## HfOSe in P4/nmm
MGGAC results
calculated smallest valence-to-conduction band gap at the same k-point: 1.714 eV

## TlAlNAs in R3m
BEEF-vdW results
calculated energy band gap: 0.00 eV

## AlN (aluminium nitride) in P63/mmc
r2SCAN results
total energy per atom referenced to the wurtzite (B4) structure: 340.4 meV/atom

## Mg4ZnS4Te in I-4
r2SCAN results
density ρ: 2.916 g/cm3
nearest-neighbor distance averaged over all atoms: 2.439 Å
unit cell dimension a: 9.100 Å
c lattice constant: 5.755 Å
mean nearest-neighbour (NN) distance of zinc for a coordination number of 4: 2.369 Å
mean nearest-neighbour (NN) distance of magnesium for a coordination number of 4: 2.533 Å

## LaAlPAs in Cm
r2SCAN results
heat of formation: -1.00 eV per atom

## Ba3SrIn4N4 in I4mm
PBEsol results
volume: 22.4 Å3/atom

## Cu2HgPbTe4 in I-42m
HSE06 results
heat of formation: -0.21 eV per atom

## RhPdCuAl in F-43m, under biaxial strain of +3% in the (111) plane
PET-OMAD-S (machine-learned potential) results
E(ε) − E(0): 24.19 meV/atom
average in-plane stress (tensile positive): 9.460 GPa